First-principles data

Compound; Case; Functional; Remark; Thermodynamic threshold energy at 0 K [eV]
dissociative electron capture by gaseous CF3CHF to give C2HF3⁻ and atomic fluorine; parent molecule: 1,2,2,2-tetrafluoroethyl radical; ωB97M-V//ωB97X-D3(BJ); not checked against measurements; 3.49
dissociative electron ionisation of an isolated SO molecule into S⁺, neutral O and 2 outgoing electrons; -; ωB97M-V//ωB97X-D3(BJ); not checked against measurements; 15.79
gas-phase dissociative electron attachment e⁻ + InH2(NEt2) → InH2 + NEt2⁻; -; CCSD(T)//ωB97X-D3(BJ); not checked against measurements; 2.06
dissociative ionization of gas-phase GaHF by electron impact to give GaF⁺ + H + 2e⁻; -; CCSD(T)//ωB97X-D3(BJ); not checked against measurements; 11.43
gas-phase ion-pair formation e⁻ + ZrCl4(OMe2) → ZrCl4⁻ + Me2O⁺ + e⁻; -; PBE0-D3(BJ)//ωB97X-D3(BJ); not checked against measurements; 8.68
dissociative ionization of gas-phase HfClBr2 by electron impact to give HfBr2⁺ + Cl + 2e⁻; -; B2GP-PLYP-D3(BJ)//ωB97X-D3(BJ); not checked against measurements; 12.53
gas-phase ion-pair formation e⁻ + InH2(NHtBu) → InH2⁻ + NHtBu⁺ (rearranged) + e⁻; -; CCSD(T)//ωB97X-D3(BJ); not checked against measurements; 6.75
gas-phase ion-pair formation e⁻ + HfBr(NMe2) → Hf(NMe2)⁺ + Br⁻ + e⁻; -; r²SCAN-D4//ωB97X-D3(BJ); "not checked against measurements; the spin-orbit correction may lower a closed shell slightly too much"; 7.22
electron-impact ion-pair formation from gas-phase In(PH3) giving PH3⁺ + In⁻; -; CCSD(T)//ωB97X-D3(BJ); "not checked against measurements; an atom's spin-orbit lowering may be too small"; 9.54
the gas-phase ion-pair formation e⁻ + SiMe3(dmae) → SiMe3⁻ + dmae⁺ (rearranged) + e⁻; dmae: 2-dimethylaminoethoxo; PBE0-D3(BJ)//ωB97X-D3(BJ); not checked against measurements; 9.00
gas-phase dissociative ionization e⁻ + V(O)Me → VMe⁺ + O + 2 e⁻; -; CCSD(T)//ωB97X-D3(BJ); "not checked against measurements; a large triples correction; a structure keeps a stray imaginary mode"; 13.47
gas-phase dissociative electron attachment e⁻ + InHMe → InH + CH3⁻; -; r²SCAN-D4//ωB97X-D3(BJ); not checked against measurements; 1.24
dissociative electron capture by gaseous IrO2Cl2 to give IrOCl2 + O⁻; -; PBE0-D3(BJ)//ωB97X-D3(BJ); not checked against measurements; 1.73
gas-phase ion-pair formation e⁻ + InH2Me → InHMe⁺ + H⁻ + e⁻; -; r²SCAN-D4//ωB97X-D3(BJ); not checked against measurements; 8.55
electron-induced cleavage of a free W(OH)3 molecule into neutral W(OH)2, the OH⁺ fragment ion and 2 outgoing electrons; -; PBE0-D3(BJ)//ωB97X-D3(BJ); "not checked against measurements; a ground state's spin is unsure"; 17.36
the gas-phase dissociative electron attachment e⁻ + SiMe2(NHMe) → SiMe(NHMe) + CH3⁻; -; ωB97M-V//ωB97X-D3(BJ); not checked against measurements; 1.85
the gas-phase dissociative ionization e⁻ + Mg(CF3)Cl → MgCl + CF3⁺ + 2 e⁻; -; PBE0-D3(BJ)//ωB97X-D3(BJ); not checked against measurements; 11.63
the gas-phase dissociative ionization e⁻ + BH(NEtMe) → B(NEtMe)⁺ + H + 2 e⁻; -; CCSD(T)//ωB97X-D3(BJ); not checked against measurements; 11.05
the gas-phase dissociative electron attachment e⁻ + MoF3Cl → MoF2Cl⁻ + F; -; PBE0-D3(BJ)//ωB97X-D3(BJ); not checked against measurements; 2.85
electron-induced heterolytic cleavage CoOF → CoF⁺ + O⁻ in the gas phase; -; CCSD(T)//ωB97X-D3(BJ); "not checked against measurements; some of this molecule's thresholds have a large triples correction"; 11.91
gas-phase dissociative ionization e⁻ + GeH2(OMe) → GeH(OMe)⁺ + H + 2 e⁻; -; PBE0-D3(BJ)//ωB97X-D3(BJ); not checked against measurements; 10.44
gas-phase dissociative ionization e⁻ + Si(iPr)Cl3 → SiCl3⁺ + iPr + 2 e⁻; -; CCSD(T)//ωB97X-D3(BJ); not checked against measurements; 11.63
gas-phase dissociative electron attachment e⁻ + MoO(OEt) → MoO⁻ + OEt; -; PBE0-D3(BJ)//ωB97X-D3(BJ); "not checked against measurements; a ground state's spin is unsure; a structure keeps a stray imaginary mode"; 3.40
the gas-phase dissociative electron attachment e⁻ + SnMe3(OMe) → SnMe2(OMe)⁻ + CH3; -; ωB97M-V//ωB97X-D3(BJ); not checked against measurements; 1.00